* EtCpH adsorbed on Al/Co-terminated CoAl(110), EtCpH: 1-ethylcyclopentadiene: RPBE//rev-vdW-DF2 (remark: the same calculation in rev-vdW-DF2 missed its lab check) chemisorption or physisorption energy (negative if bound) -0.30 eV, reaction energy of formation from gaseous CH4 and gaseous H2 7.65 eV
* beta-trisilicon tetranitride, C–H complex (C_Si–H_i), charge 0, spin 1/2, about Cs symmetry, nucleus: Si with 4 N at 1.72 to 1.80 Å, 2.93 Å from the atom with the most spin, mean of 2 alike: PBEsol on HSE06 geometries (remark: this charge is never the stable one) ∫(ρ↑ − ρ↓) dV over the atom's Voronoi cell 0.026 electrons
* Al0.75Sc0.25N (wurtzite), Zr content 6.25% of cation sites, compensating cation vacancies 2.08% of cation sites, (0001) epitaxial film, -2% biaxial strain, alloy modeled by one Al32Sc12Zr3N48 SQS: r2SCAN+rVV10 V per cation 22.51 Å^3, lattice parameter ratio c/a 1.571, average internal cell parameter u, in units of c 0.3935, in-plane film stress, averaged over the two in-plane directions (tensile > 0) -6.6 GPa
* TMA on the clean RuAl(110) surface, molecular adsorption, coverage 1.00 nm⁻²: r2SCAN+rVV10 (remark: some Bader basins are ill defined) adsorbate charge state from Bader charge analysis (net charge, electron gain negative) 0.33 e
* amorphous Ga-Zn oxide (Ga:Zn = 1:5), Zn atom (bonded to 4 O; 3.52 Å from the defect) at an O vacancy holding one H (charge -1; as H on metal; the missing O was bonded to 1 Ga and 3 Zn; nearest metals Zn at 1.4 Å, Zn at 1.9 Å, Zn at 2.0 Å, Ga at 2.3 Å and Zn at 3.3 Å): HSE06 on r2SCAN geometries (remark: such values missed their lab check; a learned potential made the glass; it may ionize in a larger cell; metals trap two of the electrons, and in HSE06 such forms are almost never as stable as charge +1) ⁶⁷Zn quadrupole coupling C_Q (eQV_zz/h) 12.3 MHz
* dissociative ionization of gaseous MoBr4 into MoBr3 + Br⁺ + 2 e⁻ by electron impact: PBE0-D3(BJ)//ωB97X-D3(BJ) (remark: not checked against measurements) minimum energy thermochemically required for the reaction at 0 K 14.64 eV
* reaction MoCpCl2* → MoCl2* + (Cp)* on Mo(110): optB88-vdW//rev-vdW-DF2 (remark: the same calculation in rev-vdW-DF2 missed its lab check; only an estimate, as no saddle converged) energy barrier for the surface reaction from the adsorbed initial state 0.88 eV
* amorphous phase of In-Ga-Zn-O with 4:2:3 cation stoichiometry, Zn atom (bonded to 5 O; to 4 O without the defect; 2.02 Å from the defect) at an O vacancy (charge +2; the missing O was bonded to 2 In and 1 Zn; nearest metals Zn at 2.0 Å, In at 2.4 Å, In at 2.6 Å, In at 3.1 Å and Zn at 3.1 Å): r²SCAN (remark: not checked against measurements; a learned potential made the glass; without the cell's charged background, about 0.2 eV higher per unit of positive charge; with the core hole its sign may differ) Zn 1s binding energy shift in the initial-state approximation, relative to the Zn mean in the pristine film 0.15 eV, initial-state Zn 1s core-level shift (CLS) from the same atom's binding energy in the pristine structure 0.26 eV
* amorphous In-Ga-Zn oxide (In:Ga:Zn = 5:1:3), Zn atom (with a share of the trapped electrons; neighbours O at 1.98, 2.06, 2.09 and 2.22 Å; nearest metal In at 2.55 Å; 2.3 Å from the defect) at an O vacancy holding one H (charge -1; as H on metal; the missing O was bonded to 2 In, 1 Ga and 1 Zn; nearest metals Ga at 2.0 Å, In at 2.2 Å, In at 2.2 Å, Zn at 2.3 Å and In at 3.4 Å): r²SCAN (remark: such values missed their lab check; a learned potential made the glass; it may ionize in a larger cell; metals trap two of the electrons, and in HSE06 such forms are almost never as stable as charge +1) ⁶⁷Zn quadrupole coupling C_Q (eQV_zz/h) -8.4 MHz, EFG asymmetry parameter η 0.36
* reaction [Ni(H2O)6]²⁺ + C2H7NO ⇌ [Ni(C2H7NO)(H2O)4]²⁺ + 2 H2O in aqueous solution, ligand, in any protonation state: ethanolamine: r2SCAN-D4/SMD//B3LYP-D4 with 12 explicit outer waters (remark: the same calculation in ωB97M-V/SMD missed its lab check; the method's mean absolute error on like measurements is 1.9 log units) log₁₀ K_bind (25 °C) 6.6
* gaseous In2(C6H9F3NO)2(Me)4 (C6H9F3NO has SMILES CC(C)(C)N=C([O-])C(F)(F)F), from the crystal with space group P21/c, 2 formula units per primitive cell, hypothetical packing copied from the Al analogue, an ordered model of a disordered crystal: rev-vdW-DF2 electric dipole moment 1.55 D, mean r(In–N) 2.442 angstrom, mean r(In–O) 2.378 angstrom, mean r(In–C) 2.152 angstrom
* amorphous phase of In-Ga-Zn-O with 1:2:1 cation stoichiometry, O atom (bonded to 1 In and 2 Ga; 2.48 Å from the defect) at an O vacancy holding one H (charge -1; as H on metal; the missing O was bonded to 1 In, 1 Ga and 1 Zn; nearest metals Ga at 1.7 Å, In at 2.1 Å, Zn at 2.5 Å, Ga at 2.9 Å and Ga at 3.1 Å): r²SCAN (remark: such values missed their lab check; a learned potential made the glass; it may ionize in a larger cell; metals trap two of the electrons, and in HSE06 such forms are almost never as stable as charge +1) nuclear quadrupole coupling constant C_Q of ¹⁷O 5.27 MHz, EFG asymmetry parameter η 0.19
* amorphous In2O3, O atom (bonded to 4 In; 3.04 Å from the defect) at interstitial H (charge -1; as H on metal; nearest metals In at 1.9 Å, In at 2.0 Å, In at 2.8 Å, In at 2.8 Å and In at 3.1 Å): LAK on r2SCAN geometries (remark: such values missed their lab check; a learned potential made the glass; usually not the lowest form at this charge; includes a lasting rearrangement of the glass) nuclear quadrupole coupling constant C_Q of ¹⁷O -2.11 MHz
* gas-phase dissociative ionization e⁻ + ZrCl3(NHtBu) → ZrCl2(NHtBu) + Cl⁺ + 2 e⁻: r2SCAN-D4//ωB97X-D3(BJ) (remark: not checked against measurements) minimum energy thermochemically required for the reaction at 0 K 18.05 eV
* SiH4* dissociation into SiH3* and H* on the Si-terminated (112) surface of tetragonal MoSi2 with 14.5 preadsorbed F atoms per nm², A = 1.24 nm²: harmonic transition-state theory on r2SCAN+rVV10//rev-vdW-DF2 (remark: the same calculation in rev-vdW-DF2 missed its lab check on clean surfaces' barriers; the surface itself rearranges; the layer rearranges into a higher form than its reference, and a lower one may exist; an adsorbed state may be short-lived; the layer has a lower arrangement that the search missed; the barrier may be too high, as the path starts above the reactants' lowest state; the saddle has no imaginary mode on a rigid slab; may include a further rebuilding of the surface) 300 °C reverse rate constant per site at unit coverages, log10(k/s⁻¹) 2.4
* scission of the Si-N bond of Si(OH)3-NHSiH3 (a Si3N4 model cluster) by HF2⁻ in aqueous solution, with 3 extra explicit water molecules and 1 M etchant, via an associative route: ωB97M-V/C-PCM//B3LYP-D4 (remark: this method missed its lab check) Gibbs energy ΔG of the post-reactive complex relative to the reactants at infinite separation (25 °C) -31.8 kJ/mol
* gas-phase reaction Mg(EtCp)2 + NH3 → Mg(EtCp)(NH2) + EtCpH: transition-state theory on ωB97M-V//PBE0-D3(BJ) (remark: not checked against measurements; the saddle lies below the separated products; the barrier from the reactants' complex may be much higher) base-10 logarithm of the per-molecule reaction rate in s⁻¹ at 200 °C and p(co-reactant) = 100 Pa -5.2, base-10 logarithm of the per-molecule reaction rate in s⁻¹ at 300 °C and p(co-reactant) = 100 Pa -3.8, base-10 logarithm of the per-molecule reaction rate in s⁻¹ at 400 °C and p(co-reactant) = 100 Pa -2.8
* gas-phase reaction ReCp(C2H4)(CO)2 → ReCp(C2H4)(CO) + CO: a collision-limit estimate on ωB97M(2)//PBE0-D3(BJ) (remark: not checked against measurements) log10 k_∞ (s⁻¹), upper bound, 200 °C -9.1, log10 k_∞ (s⁻¹), upper bound, 300 °C -4.3, log10 k_∞ (s⁻¹), upper bound, 400 °C -1.0
* TiAl (space group P4/mmm), free-standing 0.95 nm diameter [001] nanowire, indices of the four-atom cell, 18 atoms per repeat, as Al9Ti9, 300 K, current along the wire: PBEsol on rescaled r2SCAN geometries (remark: not checked against measurements) Sharvin conductance 4.41 G₀, area-specific ballistic conductance G_bal/A 0.486 ×10¹⁵ S/m², ballistic conductance per area normalized to the bulk value 0.655, σ/σ_bulk (same constant τ) 0.299, relative contribution of the majority spin channel to the total ballistic conductance 47 %
* polar Pca2₁ phase of Hf0.5Zr0.5O2 with 12.5 cat.% Gd and compensating vacancies on 3.12% of O sites, (111) epitaxial film, -2% biaxial strain, alloy modeled by one Hf14Zr14Gd4O62 SQS: r2SCAN+rVV10 effective number of nearest neighbors of O 3.4, d_mean(O), bond length 2.137 angstrom
* Mo(NMe2)4 adsorbed on TiN(111), with a full layer of O in the places of the next N, molecular adsorption, coverage 1.08 nm⁻²: rev-vdW-DF2 (remark: an idealized termination; a bond of the surface opens) closest bonding distance of adsorbate N to surface Ti 2.07 angstrom
* the gas-phase reaction Cu(hfac)(vtms) → Cu(hfac) + SiMe3(vinyl), hfac: hexafluoroacetylacetonato, vtms: vinyltrimethylsilane: CCSD(T)//PBE0-D3(BJ) bond dissociation enthalpy (BDE) at 298 K 189.1 kJ/mol
* amorphous phase of In-Ga-Zn-O with 1:3:2 cation stoichiometry, Zn atom (bonded to 4 O; 3.64 Å from the defect) at interstitial H (charge -1; as H on metal; nearest metals Ga at 1.5 Å, Zn at 2.5 Å, In at 2.5 Å, Ga at 3.0 Å and Zn at 3.4 Å): LAK on r2SCAN geometries (remark: such values missed their lab check; a learned potential made the glass; usually not the lowest form at this charge) ⁶⁷Zn quadrupole coupling C_Q (eQV_zz/h) 20.9 MHz
* the reaction SiBr2Cl* → SiBr2* + Cl* on Si-terminated Mo3Si(110): harmonic transition-state theory on r2SCAN+rVV10//rev-vdW-DF2 (remark: the same calculation in rev-vdW-DF2 missed its lab check on barriers) log10(k_1/s⁻¹), forward step, T = 200 °C 7.5, log10(k_1/s⁻¹), forward step, T = 300 °C 8.4, log10(k_1/s⁻¹), forward step, T = 400 °C 9.1, 300 °C reverse rate constant per site at unit coverages, log10(k/s⁻¹) 9.9
* polar orthorhombic (Pca21) ZrO2 with Sr on 3.12% of the cation sites and compensating vacancies on 1.56% of the O sites, (111) film at +1% biaxial strain, one quasi-random Zr31SrO63 cell, lowest unconstrained path found for polarization reversal in 32 formula units: LDA (remark: not checked against measurements) activation barrier for ferroelectric switching 19.8 meV per formula unit
* a-HfO2, reaction Hf-O + H2 → Hf-H + H-O of one molecule with one Hf-O bond, FS of the reaction at a single 2.35 Å bond chosen for low E_TS, 6 O around the attacked Hf and 3 Hf around the leaving O, its other bonds at 101° and 139° to this one: r2SCAN+rVV10 (remark: a learned potential made the glass; other bonds change too) net atomic charge on the attacked Hf (Bader) 2.57 e, Bader effective charge of the departing O atom -1.32 e, Bader charge on the attacking H atom of the molecule -0.55 e, Bader charge on the transferred H atom 0.64 e
* bare wz-ZnO(10-10), reaction Zn* + SiCl4(g) → [1 Si in Zn's place, with 2 Cl adsorbed]* + ZnCl2(g) at a top Zn atom (originally bonded to 3 O), cell area 1.34 nm²: HSE06-D3(BJ)//r2SCAN+rVV10 (remark: not checked against measurements) energy of reaction for the conversion -3.20 eV
* gas-phase reaction Si(OH)4 → Si(OH)3 + OH: PBE0-D3(BJ) Si-O bond length to the leaving ligand in the reactant 1.631 angstrom, total Wiberg-Mayer bond order to the dissociating ligand 0.78, relaxed force constant of the dissociating bond 497 N/m, sum of Bader atomic charges over the leaving ligand in the reactant -0.82 e, vertical electronic dissociation energy (unrelaxed fragments) 567 kJ/mol
* zircon-type hafnium(IV) silicate, Sb dopant on a Hf site (SbHf), net charge +1 e: r²SCAN (remark: such values missed their lab check) mean initial-state O 1s binding energy shift of 4 atoms at 2.0 Å from the defect centre, relative to the pristine crystal 1.06 eV, mean initial-state O 1s binding energy shift of 4 atoms at 2.2 Å from the defect centre, relative to the pristine crystal 0.72 eV
* aqueous cleavage of the Sn-O bond of Sn(OH)3-OSn(OH)2CH3 (a cluster model of a tin-oxo resist) by OH⁻, 3 extra explicit H2O, [etchant] = 1 M, hydrolysis pathway: PBE0-D3(BJ)/SMD//B3LYP-D4 (remark: this method missed its lab check; the change with temperature is unreliable; the metal has fewer neighbors than in many solids, so may react far more easily than its film; the metal may hold too few waters; ωB97M-V's barriers on metals are below measured ones; forms with a further bridge, which can be much lower, were left out) decadic logarithm of the Eyring–Polanyi rate per bond in s⁻¹ at 80 °C with etchant at 1 mol dm⁻³ 9.4
* amorphous SiO2 with 4.1 OH/nm², band of the O-C stretch of CH3 bonded to O (mixed with the skeletal bend at Si bonded to C and three O; Si-O stretch of O bonded to C and Si; the higher in wavenumber of 2 such; one mode per cell) at the reacting site after the step O-H* + SiPh(OMe)3 → O-SiPh(OMe)2* + MeOH, simulation cell of 1.5 nm²: GGA-PBEsol (remark: such values missed their lab check in r2SCAN+rVV10; one small patch, and a learned potential made the glass; the product may have lower forms) band position (harmonic approximation) 1101 cm⁻¹
* substitutional nitrogen impurity (N_O) in amorphous In-Ga-Zn-O of composition In:Ga:Zn = 4:1:1, at an O site with original In–O bond lengths of 2.11, 2.11 and 2.11 Å, E_F at the CBM, referenced to ½N2 and ½O2: HISS (remark: a learned potential made the glass; not checked against measurements, and a related check on crystals missed; one site in one model; may include the glass's own relaxation) energy of formation for charge state +1 6.38 eV, energy of formation for charge state -1 4.00 eV